DFT results

formula, symmetry, system, functional, remark, result
Sr4SSe3, Cmmm, on the lattice of Ba4SSe3, DFT (r2SCAN), -, shear modulus (Hill average) 19.72 GPa; Young's modulus (Hill average) 44.72 GPa; Poisson's ratio (Hill average) 0.134; longitudinal speed of sound in a polycrystal 3.603 km/s; transverse speed of sound in a polycrystal 2.342 km/s
HgRu₂P, Cmcm, -, MACE-MPA-0 (machine-learned potential), doubtful: it relaxed to a cell whose proportions differ from the given one's by over 8%, shear modulus (Hill average) 32.10 GPa; Young's modulus (Hill average) 89.43 GPa; Poisson's ratio (Hill average) 0.393; longitudinal speed of sound in a polycrystal 3.969 km/s; transverse speed of sound in a polycrystal 1.666 km/s; elastic Debye temperature 224.7 K
Co₉Cu₅, Amm2, -, SevenNet-0 (machine-learned potential), -, shear modulus (Hill average) 48.72 GPa; Young's modulus (Hill average) 133.3 GPa; Poisson's ratio (Hill average) 0.368; longitudinal speed of sound in a polycrystal 5.085 km/s; transverse speed of sound in a polycrystal 2.326 km/s; elastic Debye temperature 349.1 K
AuAgSn₄, Imma, -, PET-OMat-S (machine-learned potential), doubtful: it relaxed to a cell whose proportions differ from the given one's by over 8%, shear modulus (Hill average) 4.04 GPa; Young's modulus (Hill average) 11.82 GPa; highest zone-centre vibration of the computed cell 125.6 cm⁻¹; energy relative to the P4/mmm order 0.256 meV/atom; Poisson's ratio (Hill average) 0.462; longitudinal speed of sound in a polycrystal 2.644 km/s
InAl₃P₃As, P3m1, -, DFT (r2SCAN), -, shear modulus (Hill average) 43.94 GPa; Young's modulus (Hill average) 111.6 GPa; elastic constant C11 144.5 GPa; elastic constant C12 55.05 GPa; elastic constant C13 39.52 GPa
Co₃Pd₂Ge₃, P3m1, -, MACE-MPA-0 (machine-learned potential), -, shear modulus (Hill average) 33.36 GPa; Young's modulus (Hill average) 91.90 GPa; elastic constant C11 146.2 GPa; elastic constant C12 90.80 GPa; elastic constant C13 116.7 GPa; elastic constant C33 242.0 GPa
C₂₈F₁₄O₆, P2₁/c, -, rVV10, -, shear modulus (Hill average) 2.65 GPa; Young's modulus (Hill average) 7.34 GPa; Poisson's ratio (Hill average) 0.387
C₇H₆FN₃O₄S₂, P1, -, r²SCAN+D3(BJ), -, shear modulus (Hill average) 7.37 GPa; Young's modulus (Hill average) 18.99 GPa; Poisson's ratio (Hill average) 0.288